Formula; Space group; Functional; Theoretical band gap [eV]
K2GaAlSe4; I-42m, tetragonal; HSE06; 3.52
TlGa3As4; I-42m, tetragonal; HSE06; 0.51
K2CdSiO4; I-4, tetragonal; r²SCAN; 3.33
TaO(AsO4); Pca2_1, orthorhombic; an optimally tuned hybrid with spin-orbit coupling; 6.45
Li2Mg5Ga4Te12; I-4, tetragonal; HSE06; 2.38
Ca5Sn2As6; Pbam; G0W0 with spin-orbit coupling; 0.98
Co16Al14SiB; Amm2, orthorhombic; r²SCAN; 0.00
GaVCl3; R3c, rhombohedral; r2SCAN+rVV10; 2.24
cesium tetrafluoroaluminate (CsAlF4); P4/mbm, tetragonal; GW (G₀W₀@r2SCAN); 12.13
Mg2Pt3Bi; P4/nmm, tetragonal; r²SCAN; 0.00
Sr2La5Th5O18I3; Cmcm, orthorhombic; HSE06; 4.03
LiAg4Cd7In4Se15I; P1; HSEsol; 1.31
Ca2MgScAlSiS8; P2_1/m, monoclinic; HSE06; 3.56
BaMg16Zn15Te32; I-42m, tetragonal; HSEsol; 2.39
CaSn3F12; P-1, triclinic; HSE06; 4.91
SnGe2O6; P4_2/mnm, tetragonal; HSE06; 3.24